1. Fe3RuZn2Ge2 (I4mm): PBE near-Fermi-level density of states (DOS, window half-width ≈ 0.4 eV) 0.948 states/eV per atom, spin polarization near EF -41.96 %, largest atomic spin magnetic moment 1.837 μB